DFT results

Q: What does r2SCAN+rVV10 give for the reaction aniline → NHPh* + H* (by N-H scission) on hydroxylated m-ZrO<sub>2</sub>(-111) surface (4.5 bridging OH/nm²) (slab cell with a surface area of 1.33 nm²)?
A: The d<sub>TS</sub>(H–O) of the bond formed in the reaction is 1.16 Å, the d<sub>TS</sub>(N–Zr) of the bond formed in the reaction is 2.32 Å, the d<sub>TS</sub>(N–H) of the bond cleaved in the reaction is 1.40 Å and the lower bound on the saddle-point imaginary frequency is 569 cm^-1.

Q: What does CCSD(T)//ωB97X-D3(BJ) give for the gas-phase dissociative electron attachment e⁻ + SeBr2 → SeBr + Br⁻ (remark: not checked against measurements)?
A: The thermochemical onset at 0 K is -1.32 eV.